crystal & system & theory & remark & result \\
\hline
reaction (CH₃)₂NNH₂* → CH₃N(CH₂)NH₂* + H* on Ru(0001) precovered with 0.6 p-cymene per nm² & 1.59 nm² cell, cymene: p-cymene & harmonic transition-state theory on r²SCAN+rVV10//rev-vdW-DF2 & the same calculation in rev-vdW-DF2 missed its lab check on clean surfaces' barriers; may be too fast, as any rise to the separated fragments isn't counted & decadic logarithm of the forward rate coefficient in s⁻¹ at 200 °C 7.4; decadic logarithm of the forward rate coefficient in s⁻¹ at 300 °C 8.4; decadic logarithm of the forward rate coefficient in s⁻¹ at 400 °C 9.0 \\
SiH₃CH₃* dissociation to SiH₂CH₃* and H* on the Ni/Si-terminated NiSi(111) surface at a preadsorbed CO coverage of 8.6 nm⁻² & surface cell area 1.16 nm² & harmonic transition-state theory on r²SCAN+rVV10//rev-vdW-DF2 & the same calculation in rev-vdW-DF2 missed its lab check on clean surfaces' barriers; the surface itself rearranges & decadic logarithm of the forward rate coefficient in s⁻¹ at 200 °C 1.6; decadic logarithm of the forward rate coefficient in s⁻¹ at 300 °C 3.3; decadic logarithm of the forward rate coefficient in s⁻¹ at 400 °C 4.4; log10(reaction probability per collision from the gas) at 300 °C, site blocking by the layer ignored -9.1 \\
splitting of SiIOCH(CH₃)₂* into CH₃CH(CH₃)O* + SiI* on the mixed silicon/titanium-terminated Ti₅Si₃(0001) surface & - & harmonic transition-state theory on optB88-vdW//rev-vdW-DF2 & the same calculation in rev-vdW-DF2 missed its lab check on barriers; the program warned about an electronic state; the barrier may be too low, as DFT didn't follow the whole path & decadic logarithm of the forward rate coefficient in s⁻¹ at 200 °C 7.5; decadic logarithm of the forward rate coefficient in s⁻¹ at 300 °C 8.5; decadic logarithm of the forward rate coefficient in s⁻¹ at 400 °C 9.2; log10 of the reverse rate constant in s⁻¹ at 300 °C, per site at unit coverages 2.1 \\
the reaction IrO(Cp)* → Ir(Cp)* + O* on Ir(211) & - & harmonic transition-state theory on optB88-vdW//rev-vdW-DF2 & the same calculation in rev-vdW-DF2 missed its lab check on barriers; an adsorbate's ring lies on the surface, and has nearly left its metal & decadic logarithm of the forward rate coefficient in s⁻¹ at 200 °C 9.3; decadic logarithm of the forward rate coefficient in s⁻¹ at 300 °C 9.9; decadic logarithm of the forward rate coefficient in s⁻¹ at 400 °C 10.3 \\
Rh(hfac)(CO)* dissociation to Rh(CO)* + hfac* on the (100) facet of rhodium & hfac: hexafluoroacetylacetonate & harmonic transition-state theory on r²SCAN+rVV10//rev-vdW-DF2 & the same calculation in rev-vdW-DF2 missed its lab check on barriers & decadic logarithm of the forward rate coefficient in s⁻¹ at 200 °C -0.8; decadic logarithm of the forward rate coefficient in s⁻¹ at 300 °C 1.6; decadic logarithm of the forward rate coefficient in s⁻¹ at 400 °C 3.3; log10 of the reverse rate constant in s⁻¹ at 300 °C, per site at unit coverages 4.4 \\
CH₃OH* dissociation into CH₃* and OH* on Br-precovered Mo(321) (6.3 Br/nm²) & surface cell area 1.11 nm² & harmonic transition-state theory on rev-vdW-DF2 & this method missed its lab check on clean surfaces' barriers; a structure isn't fully relaxed; the layer rearranges into a higher form than its reference, and a lower one may exist; a lower path, on which other bonds change too, may exist & decadic logarithm of the forward rate coefficient in s⁻¹ at 200 °C 5.1; decadic logarithm of the forward rate coefficient in s⁻¹ at 300 °C 6.9; decadic logarithm of the forward rate coefficient in s⁻¹ at 400 °C 8.2; log10 of the reverse rate constant in s⁻¹ at 300 °C, per site at unit coverages -6.4 \\
the reaction HiPr-amd* → iPr-amd* + H* on Al/Cu-terminated η2-CuAl(001) (axes b < c < a) & HiPr-amd: N,N'-diisopropylacetamidine, iPr-amd: N,N'-diisopropylacetamidinate & harmonic transition-state theory on r²SCAN+rVV10//rev-vdW-DF2 & the same calculation in rev-vdW-DF2 missed its lab check on barriers; the barrier may be far too high, as the path may not begin at the reactant's lowest pose & decadic logarithm of the forward rate coefficient in s⁻¹ at 200 °C 5.3; decadic logarithm of the forward rate coefficient in s⁻¹ at 300 °C 6.9; decadic logarithm of the forward rate coefficient in s⁻¹ at 400 °C 8.0; log10 of the reverse rate constant in s⁻¹ at 300 °C, per site at unit coverages 0.9; log10 of the fraction of gas-phase collisions with the surface that lead to reaction at 300 °C 0.0 \\
reaction Ru(acac)3* → Ru(acac)2* + acac* on Al-terminated RuAl(100) precovered with 11.2 H per nm² & 1.61 nm² cell, acac: acetylacetonate & harmonic transition-state theory on optB88-vdW//rev-vdW-DF2 & the same calculation in rev-vdW-DF2 missed its lab check on clean surfaces' barriers; may be too fast, as any rise to the separated fragments isn't counted & decadic logarithm of the forward rate coefficient in s⁻¹ at 200 °C 6.8; decadic logarithm of the forward rate coefficient in s⁻¹ at 300 °C 8.1; decadic logarithm of the forward rate coefficient in s⁻¹ at 400 °C 9.0 \\
the reaction cyclo[CCCCHCHCH]* → CCHCHCHCC* on Si/Ti-terminated C54-TiSi2(131) (axes a < b < c) & - & harmonic transition-state theory on r²SCAN+rVV10//rev-vdW-DF2 & the same calculation in rev-vdW-DF2 missed its lab check on barriers & decadic logarithm of the forward rate coefficient in s⁻¹ at 200 °C 0.1; decadic logarithm of the forward rate coefficient in s⁻¹ at 300 °C 2.3; decadic logarithm of the forward rate coefficient in s⁻¹ at 400 °C 3.9; log10(k_rev/s⁻¹) at 300 °C 0.9 \\